Simulation summary

When Ga2AsP (Cm) is calculated with GFN1-xTB (tight binding), the mixing enthalpy with respect to P63mc GaAs and P63mc GaP is -19.55 meV atom⁻¹.